Simulation summary

- Sn<sub>3</sub>CuAg<sub>11</sub>Sb (#25), cadmium incorporated on the silver sublattice (CdAg) (site 6 of 6), site fraction 1/22: r2SCAN meta-GGA a-axis lattice constant 4.796 Å, unit-cell parameter b 11.97 Å, unit cell dimension c 5.221 Å, doped-site bond distance d<sub>avg</sub>, averaged over the 12 nearest neighbours 3.037 Å, ΔV/V (per-atom volumes) 0.793 %
- PdSr<sub>2</sub>(001) surface (#62), thickness t = 19.3 Å: r2SCAN meta-GGA surface formation energy 0.4 J m-2
- AlPd<sub>2</sub>Sr (#194), neutral palladium on the aluminum site (PdAl), 32-atom simulation cell: LAK average DOS within approximately ±0.4 eV of the Fermi level 0.413 states/eV per atom
- Cu<sub>3</sub>RhZr<sub>4</sub> (#166), neutral vacancy on the zirconium sublattice (VZr) (14-fold site), 32-atom simulation cell: r2SCAN meta-GGA average outward movement of the atoms coordinating the defect site -0.049 Å, max. displacement of host atoms 0.484 Å
- MgZn2Al2 (I4/mmm), (100) surface, 7.7 Å film: DFT (PBEsol) (remark: doubtful) average DOS within approximately ±0.2 eV of the Fermi level 0.442 states/eV per atom
- MoTiHf<sub>2</sub>N<sub>2</sub> (#38), sulfur incorporated on the nitrogen sublattice (SN) (next to 4 Hf, 1 Mo and 1 Ti), site fraction 1/8: DFT (PBEsol) substitution energy 2.4 eV
- MoSrO<sub>4</sub> (#15), zirconium incorporated on the molybdenum sublattice (ZrMo), site fraction 1/4: LAK total magnetic moment per cell 2 Bohr magnetons, maximum atom-resolved spin moment 0.680 Bohr magnetons
- GaFe<sub>2</sub>Ti<sub>3</sub> (#123): r2SCAN meta-GGA a-axis lattice constant 2.937 Å, unit cell dimension c 9.490 Å, calculated density 6.594 g/cm^3, average nearest-neighbor distance 2.579 Å, separation of the closest pair of atoms 2.544 Å
- NaCs<sub>7</sub>Te<sub>8</sub> (#8): vdW-DF-cx (remark: doubtful: it includes the strain energy of another functional's geometry) enthalpy of formation -1.0 eV per atom
- RuLaSbO<sub>6</sub>(11-20) surface (#149), thickness t = 5.3 Å: HSE06 hybrid DFT maximum atom-resolved spin moment 0.885 Bohr magnetons
- PdV<sub>5</sub>(100) surface (#12), thickness t = 4.4 Å: r2SCAN+D3(BJ) (remark: doubtful) average DOS within approximately ±0.2 eV of the Fermi level 1.108 states/eV per atom, near-E<sub>F</sub> spin polarization 49.38 %, maximum atom-resolved spin moment 1.990 Bohr magnetons
- Pt<sub>2</sub>Mg<sub>4</sub>YSr (#6): HSE06 hybrid DFT average DOS within approximately ±0.4 eV of the Fermi level 0.464 states/eV per atom